{"formula": "CrMn3", "sg": "P-4m2", "xc": "r2SCAN", "average Bader charge of Cr [e]": 0.07, "average Bader charge of Mn [e]": -0.02}
{"formula": "Ag2FeSbO6", "sg": "No. 14", "xc": "r2SCAN+U", "average Bader charge of Ag [e]": 0.99, "average Bader charge of Fe [e]": 1.97, "average Bader charge of Sb [e]": 3.03, "average Bader charge of O [e]": -1.16}
{"formula": "GeIrSe", "sg": "No. 14", "xc": "r2SCAN", "average Bader charge of Ge [e]": 0.67, "average Bader charge of Ir [e]": -0.33, "average Bader charge of Se [e]": -0.34}
{"formula": "C16H32Cl2Ga2N2O2", "sg": "No. 2", "xc": "r2SCAN+rVV10", "average Bader charge of N [e]": -1.31, "average Bader charge of H [e]": 0.07, "average Bader charge of Ga [e]": 1.48, "average Bader charge of C [e]": 0.09, "average Bader charge of O [e]": -1.27, "average Bader charge of Cl [e]": -0.70}
{"formula": "PbNb(PO4)2", "sg": "No. 12", "xc": "r2SCAN", "average Bader charge of Pb [e]": 1.59, "average Bader charge of Nb [e]": 2.62, "average Bader charge of P [e]": 3.88, "average Bader charge of O [e]": -1.50}
{"formula": "Sc2W3Ge4", "sg": "No. 14", "xc": "r2SCAN", "average Bader charge of Sc [e]": 1.52, "average Bader charge of W [e]": 0.22, "average Bader charge of Ge [e]": -0.92}
{"formula": "MgCu8In3", "sg": "No. 156", "xc": "r2SCAN", "average Bader charge of Mg [e]": 1.61, "average Bader charge of Cu [e]": -0.30, "average Bader charge of In [e]": 0.27}
{"formula": "MgIn4Sn3", "sg": "No. 71", "xc": "r2SCAN", "average Bader charge of Mg [e]": 1.51, "average Bader charge of In [e]": -0.12, "average Bader charge of Sn [e]": -0.35}
{"formula": "Sc9In2Ga", "sg": "No. 123", "xc": "r2SCAN", "average Bader charge of Sc [e]": 0.84, "average Bader charge of In [e]": -2.42, "average Bader charge of Ga [e]": -2.39}
{"formula": "Gd2WO6", "sg": "No. 15", "xc": "r2SCAN", "average Bader charge of Gd [e]": 2.21, "average Bader charge of W [e]": 3.06, "average Bader charge of O [e]": -1.25}
{"formula": "ThRu2SiC", "sg": "Cmcm", "xc": "r2SCAN", "average Bader charge of Th [e]": 2.00, "average Bader charge of Ru [e]": -0.40, "average Bader charge of Si [e]": 0.04, "average Bader charge of C [e]": -1.23}
{"formula": "Ba2MgSnSe5", "sg": "No. 36", "xc": "r2SCAN+rVV10", "average Bader charge of Ba [e]": 1.45, "average Bader charge of Mg [e]": 1.66, "average Bader charge of Sn [e]": 1.25, "average Bader charge of Se [e]": -1.16}
{"formula": "CaZrTaIr2", "sg": "No. 119", "xc": "r2SCAN", "average Bader charge of Ca [e]": 1.41, "average Bader charge of Zr [e]": 1.55, "average Bader charge of Ta [e]": 1.12, "average Bader charge of Ir [e]": -2.04}
{"formula": "IrPt2Ga8", "sg": "No. 12", "xc": "r2SCAN", "average Bader charge of Ir [e]": -1.11, "average Bader charge of Pt [e]": -1.16, "average Bader charge of Ga [e]": 0.43}
{"formula": "Na3Bi2NpS6", "sg": "C2/m", "xc": "r2SCAN", "average Bader charge of Na [e]": 0.87, "average Bader charge of Bi [e]": 1.37, "average Bader charge of Np [e]": 1.89, "average Bader charge of S [e]": -1.20}
{"formula": "AgNpH2Cl8", "sg": "P-1", "xc": "r2SCAN+rVV10", "average Bader charge of Ag [e]": 0.66, "average Bader charge of Np [e]": 2.35, "average Bader charge of H [e]": 0.35, "average Bader charge of Cl [e]": -0.47}
{"formula": "K2CeO3", "sg": "No. 12", "xc": "r2SCAN", "average Bader charge of K [e]": 0.81, "average Bader charge of Ce [e]": 2.27, "average Bader charge of O [e]": -1.30}
{"formula": "C11H7Cl3N2O", "sg": "P-1", "xc": "r2SCAN+rVV10", "average Bader charge of C [e]": 0.30, "average Bader charge of H [e]": 0.17, "average Bader charge of O [e]": -1.22, "average Bader charge of N [e]": -1.31, "average Bader charge of Cl [e]": -0.21}
{"formula": "Na2CuSbS3", "sg": "P21/c", "xc": "r2SCAN", "average Bader charge of Na [e]": 0.87, "average Bader charge of Cu [e]": 0.42, "average Bader charge of Sb [e]": 1.12, "average Bader charge of S [e]": -1.09}
{"formula": "C4H14Cl4CuN2", "sg": "No. 14", "xc": "r2SCAN+rVV10", "average Bader charge of N [e]": -1.13, "average Bader charge of H [e]": 0.23, "average Bader charge of Cu [e]": 0.99, "average Bader charge of C [e]": 0.15, "average Bader charge of Cl [e]": -0.65}
{"formula": "Ti4AuC3", "sg": "P63/mmc", "xc": "r2SCAN", "average Bader charge of Ti [e]": 1.70, "average Bader charge of Au [e]": -1.10, "average Bader charge of C [e]": -1.90}
{"formula": "PtSnS4", "sg": "P2/m", "xc": "r2SCAN+rVV10", "average Bader charge of Pt [e]": 0.54, "average Bader charge of Sn [e]": 1.65, "average Bader charge of S [e]": -0.55}
{"formula": "Y3Ni2Cu4", "sg": "No. 12", "xc": "r2SCAN", "average Bader charge of Y [e]": 1.69, "average Bader charge of Ni [e]": -0.96, "average Bader charge of Cu [e]": -0.79}
{"formula": "Rb8Br5Cl3", "sg": "No. 166", "xc": "r2SCAN+rVV10", "average Bader charge of Rb [e]": 0.84, "average Bader charge of Br [e]": -0.83, "average Bader charge of Cl [e]": -0.86}
{"formula": "C12H12CoN10O10S2", "sg": "P-1", "xc": "r2SCAN+rVV10", "average Bader charge of Co [e]": 1.40, "average Bader charge of C [e]": 0.61, "average Bader charge of O [e]": -0.89, "average Bader charge of N [e]": -0.93, "average Bader charge of H [e]": 0.17, "average Bader charge of S [e]": 3.71}
{"formula": "Ag2CuHgF6", "sg": "No. 14", "xc": "r2SCAN+U", "average Bader charge of Ag [e]": 0.80, "average Bader charge of Cu [e]": 1.43, "average Bader charge of Hg [e]": 1.29, "average Bader charge of F [e]": -0.72}
{"formula": "Ba4TiAs4", "sg": "No. 137", "xc": "r2SCAN+rVV10", "average Bader charge of Ba [e]": 1.33, "average Bader charge of Ti [e]": 1.42, "average Bader charge of As [e]": -1.68}
{"formula": "ZrCl3", "sg": "P63/mcm", "xc": "r2SCAN+rVV10", "average Bader charge of Zr [e]": 2.00, "average Bader charge of Cl [e]": -0.67}
{"formula": "Zr3Cu4Ge4", "sg": "No. 71", "xc": "r2SCAN", "average Bader charge of Zr [e]": 1.52, "average Bader charge of Cu [e]": -0.26, "average Bader charge of Ge [e]": -0.88}
{"formula": "Ag2HfS3", "sg": "No. 12", "xc": "r2SCAN", "average Bader charge of Ag [e]": 0.52, "average Bader charge of Hf [e]": 2.28, "average Bader charge of S [e]": -1.11}
{"formula": "Y4Ni3Al16", "sg": "P4/mmm", "xc": "r2SCAN", "average Bader charge of Y [e]": 1.35, "average Bader charge of Ni [e]": -3.06, "average Bader charge of Al [e]": 0.24}
{"formula": "cuprous nitride", "sg": "No. 221", "xc": "r2SCAN", "average Bader charge of Cu [e]": 0.46, "average Bader charge of N [e]": -1.39}